According to DFT (PBEsol), a (112̄0)-oriented trigonal LaYO₃ surface in P3m1 (7.6 Å film) has an electron affinity of 1.33 eV.
At the HSE06+D3(BJ) level, a (110)-oriented cubic MgO surface in F4̄3m (11.4 Å film) shows an electron affinity of 2.20 eV. Experimentally, MgO (Fm-3m) has an electron affinity of 1 eV.
At the DFT (PBE) level, a (112̄0)-oriented trigonal Si₃Ge₂Sn surface in P3m1 (4.1 Å film, hydrogen-capped) shows an electron affinity of 3.01 eV.
According to DFT (PBE), a (112̄0)-oriented trigonal In₂AsSb surface in P3m1 (6.8 Å film) has an electron affinity of 4.20 eV.